Simulation summary

When m-WO3(001), clean before modification, with 3.7 O nm⁻² converted to 2 F each (1.08 nm² cell) is calculated with rev-vdW-DF2//r2SCAN+rVV10 (remark: a rebuilt layer, which a real surface needn't reach), the vacuum level offset between the modified and unmodified surfaces (modified minus unmodified), referenced to the bulk-like region of the slab is 1.05 eV. We ran DFT-HSE06 on a rhenium dopant on a silicon site (Re_{Si}) in beta-Si3N4 (#176) (charge +2, spin 1/2, about Cs symmetry, nucleus: Si with 4 N at 1.71 to 1.77 Å, 3.05 Å from the atom with the most spin) (remark: the isotropic part lacks core polarization) and found that its isotropic hyperfine constant a(²⁹Si) is -35.2 MHz and its ²⁹Si dipolar hyperfine coupling T (A∥ = a_iso + 2T) is -2.81 MHz. We ran HSE06 ΔSCF on r2SCAN geometries on an In atom (with a share of the trapped electrons; neighbours O at 2.11, 2.14, 2.26 and 2.46 Å; nearest metal In at 2.83 Å; 1.69 Å from the defect) at an O vacancy with one H 4.6 Å away (charge -1; as H on metal; the missing O was bonded to 3 In and 1 Zn; the metals nearest to the vacant site are In at 1.7 Å, In at 2.3 Å, In at 2.5 Å, In at 2.5 Å and Zn at 3.5 Å) in amorphous In-Zn oxide (In:Zn = 1:1) (remark: not checked against measurements; a learned potential made the glass; it may ionize in a larger cell; metals trap two of the electrons, and in HSE06 such forms are almost never as stable as charge +1; without the cell's charged background, about 0.2 eV higher per unit of positive charge) and found that its ΔEB(In 3d) with respect to the pristine-film In average is -0.70 eV. When gaseous Ta(NMe2)3 (name: tris(dimethylamido)tantalum) is calculated with binary-encounter-Bethe (BEB) theory on G0W0 levels//ωB97X-D3(BJ) (remark: not checked against measurements), the electron collisional ionisation rate coefficient in a Maxwellian plasma with kT_e = 2 eV is 6e-15 m³/s, the electron collisional ionisation rate coefficient in a Maxwellian plasma with kT_e = 3 eV is 2.2e-14 m³/s, the electron collisional ionisation rate coefficient in a Maxwellian plasma with kT_e = 5 eV is 8e-14 m³/s and the electron collisional ionisation rate coefficient in a Maxwellian plasma with kT_e = 10 eV is 3e-13 m³/s.